First-principles data

Cs4RuO4 (C2/m), (010) surface, 9.9 Å film by DFT-PBEsol => electron affinity 2.77 eV
InRh₄NbMg₂ (P4/mmm), Ge replacing In (GeIn), site fraction 1/4 by hybrid DFT (HSE06) => density of states within about 0.4 eV of the Fermi level 0.252 states/eV per atom
(100) AlCuCa surface (Pnma), 7.0 Å slab by DFT (r2SCAN) => work function 3.72 eV
(110) Al₂NiRh surface (Fm3̄m), 16.6 Å slab by HSE03+SOC => computed band gap 0.00 eV
(110) Al₂Zn₂Ca surface (P4/nmm), 4.1 Å slab by DFT (LDA) => density of states within about 0.2 eV of the Fermi level 0.570 states/eV per atom
(101) Co₄LaCaP₄ surface (P4/mmm), 3.5 Å slab by hybrid DFT (HSE06) => computed band gap 0.00 eV
InBPSb (P3m1) by PBEsol+D3 => volume 21.4 Å³/atom
Y2MnSnO6 (R3), neutral O vacancy (site 2 of 2), 40-atom cell by hybrid DFT (HSE06) => computed widest gap near the Fermi level 2.653 eV, computed gap between filled and empty levels 2.653 eV, net spin moment of the cell 20 μB, largest spin moment on one atom 4.562 μB
Pd₂PtLa₂ (Immm) by MACE-MPA-0 (machine-learned potential) => volume 23.4 Å³/atom
NaLi3S4 (C222) by BLYP (remark: doubtful: it includes the strain energy of another functional's geometry) => energy of mixing from LiS and NaS in the I4/mmm structure 21.42 meV/atom
BaCaZn2Ge2 (P-3m1), (11-20) surface, 8.7 Å film by DFT-PBEsol => surface energy 0.84 J/m2
La2Zn4Al3Si (C222), Ga substituting for Zn (site 2 of 3), 1 in 12 by MACE-MPA-0 (machine-learned potential) => substitution energy -0.20 eV
InCdAgS₃ (Cm) by PET-OMat-S (machine-learned potential) => shear modulus (Hill average) 15.85 GPa, Young's modulus (Hill average) 43.12 GPa, Poisson's ratio (Hill average) 0.360, longitudinal speed of sound in a polycrystal 3.942 km/s, transverse speed of sound in a polycrystal 1.844 km/s, elastic Debye temperature 209.7 K
Cu8Sn (I4/mmm), (001) surface, 3.7 Å film by r²SCAN+D3(BJ) => surface energy 1.83 J/m2
Cd₄Mg₂S₅Te (Cm) by DFT (r2SCAN) => hole mass (harmonic mean over directions) 0.519 m_e
Ca3Pt4Ga2 (C2/m), (010) surface, 6.4 Å film by WC (remark: doubtful) => density of states within about 0.2 eV of the Fermi level 0.450 states/eV per atom
K2VBr6 (C2/m), (001) surface, 5.9 Å film by hybrid DFT (HSE06) => ionization potential 7.01 eV
(101) MnSrSb₂ surface (P4/nmm), 12.2 Å slab by hybrid DFT (HSE06) (remark: not the ground state) => magnetic moment 1.09 μB/atom
Pd₅La₂Ge₂ (P4/mmm), neutral Pd monovacancy (VPd) (14-fold site), 36-atom cell, chemical potentials of the pure elements by r²SCAN+SOC (remark: doubtful: it includes the strain energy of another functional's geometry) => formation energy 1.73 eV
(110) Co₂RhFe₃ surface (P4/mmm), 4.0 Å slab by DFT-PBEsol => work function 4.93 eV
ScPd2Ga (P63/mmc), (11-20) surface, 10.6 Å film by HSE12s => computed band gap 0.00 eV
ZnAgCuSiS₄ (Pc) by PET-OMat-S+D3(BJ) (machine-learned potential) => formation energy -0.58 eV/atom
(010) Hg₂CdTe₃ surface (Cc), 6.9 Å slab by DFT-PBEsol => electron affinity 4.00 eV
Zn₅Cu₆Ge (P2/m) by DFT (r2SCAN) => density of states within about 0.4 eV of the Fermi level 0.239 states/eV per atom